Calculated properties

Calculations on Zn2CdO3 [Cmc21] with MACE-MPA-0 (machine-learned potential) yield a ΔEf of -1.41 eV/atom.
Calculations on Pd2GdSiGe [Cmcm] with PBEsol yield an average volume per atom of 17.4 Å^3/atom.